Compound & Symmetry & System & Functional & Remark & Result \\
\hline
V2ZnHg3Ga2 & Fmmm & - & DFT-HSE06 & - & incompressibility 116 GPa \\
Ca5InSi2 & Fmmm & neutral vacancy on the Ca sublattice (14-fold site), 32-atom supercell, elemental reference states & DFT-HSE06 & doubtful: it includes the strain energy of another functional's geometry & E_form 2.02 eV \\
YZnNiGe2 & I-4m2 & - & DFT-PBEsol & - & cell volume per atom 16.4 Å^3/atom \\
NaCoNi2O6 & C2/m & neutral vacancy on the O sublattice (site 2 of 2), 30-atom supercell, elemental reference states & DFT-r2SCAN & - & E_form 2.51 eV \\